Calculated properties

r²SCAN+rVV10 predicts that a surface Ir atom (bonded to 9 Ir, and to C of the adsorbate; 1.1 Å below the adsorbate-free surface's top heavy atom; one of 2 alike) beside reacted W(CO)6 (split into C4O4W (on Ir and O) and 2 × CO (on Ir)) on (111) surface of iridium with 25% of its fcc hollows occupied by oxygen in a 2×2 superstructure (θ = 0.98 nm⁻²) (remark: other products may be lower) has a min. Ir-Ir bond distance of 2.71 Å, a largest bonded Ir–Ir distance of 2.84 Å and an Ir–C(ads) bond length of 1.84 Å.